Calculated properties

When orthorhombic Al3Cu7Pd2 in Imm2 is calculated with PET-OMat-S (machine-learned potential), the V/N is 13.0 Å³/atom.